Calculated properties

We ran r2SCAN+rVV10 on the band of the wag of SiH2 bonded to Cl and Ge (one mode per cell) at the reacting site after the step SiH2Cl2(g) → SiH2Cl* + Cl* (at neighbouring atoms of two dimers in one row (bare Ge and bare Ge)) on (2×1) Si(001) with H termination everywhere else (2.4 nm² cell) (remark: not checked against measurements; this method's intensities are noisy on Si and Ge, and weak ones by twofold or more; the product may have lower forms) and found that its infrared intensity per cell for polarization perpendicular to the surface is 110 km/mol.

When the band of the bend of CH bonded to two C and Ru (the 2nd highest in wavenumber of 5 such; one mode per cell) at the reacting site after the step O-H* + RuCp2 → O-Ru(C5H5)* + CpH on α-cristobalite SiO2(101) with 4.9 single silanols per nm² (1.6 nm² cell) is calculated with DFT-PBEsol (remark: not checked against measurements; the product may have lower forms), the infrared intensity per cell for polarization perpendicular to the surface is 0.0 km/mol.

We ran r2SCAN+rVV10 on the band of the O-H stretch of OH bonded to two Al (one mode per cell) at the reacting site after the step O-H* + O-MoF5* → (O)2MoF4* + HF (earlier: MoF6 binds at O-H and loses F as HF) on hydroxylated α-Al2O3(0001) with a bridging OH density of 15.3 nm⁻² (1.4 nm² cell) (remark: not checked against measurements; the product may have lower forms) and found that its infrared intensity per cell for polarization perpendicular to the surface is 17 km/mol.

When the band of the symmetric N-H stretch of weakly hydrogen-bonded NH2 bonded to Si (one mode per cell) at the reacting site after the step N-H* + SiMe2(NMe2)2 → N-SiMe2(NMe2)* + HNMe2 on β-Si3N4(0001) with 6.0 NH2 and 6.0 NH per nm² (1.5 nm² cell) is calculated with rev-vdW-DF2 (remark: not checked against measurements; the product may have lower forms), the infrared intensity per cell for polarization perpendicular to the surface is 34 km/mol.

We ran DFT-PBEsol on the band of the N-H stretch of hydrogen-bonded NH2 bonded to Al (one mode per cell) at the reacting site after the step N-H* + SiMe3(NMe2) → N-SiMe3* + HNMe2 on AlN(10-10) passivated with one NH2 group on every outermost Al and one H atom on every outermost N (0.9 nm² cell) (remark: not checked against measurements; the product may have lower forms; rough, from few k-points) and found that its integrated IR absorption intensity per cell, summed over both in-plane polarisations is 190 km/mol.

We ran rev-vdW-DF2 on the band of the rock of CH3 bonded to N (mixed with the antisymmetric N-C stretch of CH3 bonded to N; skeletal bend at Hf bonded to N and six O; the 3rd highest in wavenumber of 3 such; one mode per cell) at the reacting site after the step SiMe3(NMe2) → SiMe3* + NMe2* on pristine m-HfO2(-111) surface (1.3 nm² cell) (remark: not checked against measurements; the product may have lower forms) and found that its infrared intensity per cell for polarization perpendicular to the surface is 1.0 km/mol.

We ran rev-vdW-DF2 on the band of the antisymmetric deformation of CH3 bonded to Si (6 modes per cell) at the reacting site after the step O-H* + SiMe3(NMe2) → O-SiMe3* + HNMe2 on (OH + H)/Ge(100)-(2×1) with one pair on every dimer and all pairs oriented alike along the row (1.3 nm² cell) (remark: not checked against measurements; the product may have lower forms) and found that its infrared intensity per cell for polarization perpendicular to the surface is 4.5 km/mol.